Crystal & Symmetry & Case & Theory & Remark & Result \\
\hline
TlLaSSe(11$\bar{2}$0) & R3m, No. 160 & film 10.7 angstroms in thickness & HSE06 & - & mean nearest-neighbor separation 2.871 Å; vertical distance between the film's topmost and bottommost nuclei 8.668 Å; shortest nearest-neighbor distance 2.682 Å \\
Sn$_{4}$Au$_{3}$AgLa$_{2}$ & P$\bar{4}$m2, No. 115 & neutral V$_{\mathrm{Au}}$ (5-fold site), supercell of 30 atoms & r2SCAN & - & DOS within ~0.4 eV of E$_{F}$ 0.400 states/eV per atom \\
GaNiRh$_{2}$Sc$_{4}$(10$\bar{1}$0) & R$\bar{3}$m, No. 166 & film 6.5 angstroms in thickness & r2SCAN & - & mean nearest-neighbor separation 2.632 Å; vertical distance between the film's topmost and bottommost nuclei 5.444 Å; shortest nearest-neighbor distance 2.463 Å \\
AgAuMn(110) & I4mm, No. 107 & film 7.1 angstroms in thickness & PBEsol+DMFT & - & max. long-lived d moment (PM state) 3.985 μ_B; largest instantaneous d-electron local moment 4.044 μ_B \\
In2PAs & Cm & (010) surface, 8.5 Å film & HSE12 & doubtful: it includes the strain energy of another functional's geometry & γ$_{surf}$ 0.61 J/m² \\
Mo$_{4}$W$_{2}$C$_{5}$Si & P3m1, No. 156 & neutral W$_{\mathrm{Mo}}$ (site 4 of 4), 48-atom host supercell, chemical potentials taken from the elemental phases & MACE-MPA-0 (machine-learned potential) & - & E$_{form}$ -0.01 eV \\
CoTi$_{3}$Zr$_{3}$S$_{2}$ & P$\bar{6}$2m, No. 189 & - & PBEsol & - & bulk modulus B$_{0}$ 155 GPa \\
InCu$_{2}$ScO$_{4}$ & C2/m, No. 12 & - & HISS & - & theoretical widest DOS gap near the Fermi level E$_{F}$ 3.366 eV; theoretical E$_{gap}$ (HOMO-LUMO) 3.366 eV \\
CsCo2P2 & I4/mmm & (100) surface, 5.5 Å film & MGGAC & doubtful & DOS within ~0.2 eV of E$_{F}$ 0.871 states/eV per atom \\
ordered Ti$_{0.5}$Zr$_{1.5}$Pd & P4mm, No. 99 & - & r2SCAN & - & DOS within ~0.4 eV of E$_{F}$ 0.731 states/eV per atom \\
Pd$_{3}$Co(100) & I4/mmm, No. 139 & film 7.6 angstroms in thickness & mBEEF & - & total magnetic moment per atom 0.80 μB per atom \\
SnNi$_{2}$Nb & - & thin (110)-oriented layer, ~11 Å thick, outermost Sn replaced by Ge & PBEsol & - & vacuum work function 4.65 eV \\
Hf3NbMo2N6 & R3 & Zr substituting for Hf (site 3 of 3), 1 in 12 & PBEsol & - & DOS within ~0.4 eV of E$_{F}$ 0.270 states/eV per atom \\
Zr$_{2}$Ba$_{3}$O$_{6}$ & I4/mmm, No. 139 & neutral O$_{\mathrm{i}}$, supercell of 33 atoms & rSCAN & doubtful: the average over energy may be far from the value at the Fermi level itself, and can even change the other way & DOS within ~0.4 eV of E$_{F}$ 0.148 states/eV per atom \\
Al$_{3}$Cu$_{2}$Ni(101) & P4/mmm, No. 123 & film 11.2 angstroms in thickness & r2SCAN & - & DOS within ~0.2 eV of E$_{F}$ 0.325 states/eV per atom \\
Ru$_{2}$VMg(110) & P4/mmm, No. 123 & film 6.3 angstroms in thickness & HISS & doubtful & DOS within ~0.2 eV of E$_{F}$ 0.541 states/eV per atom \\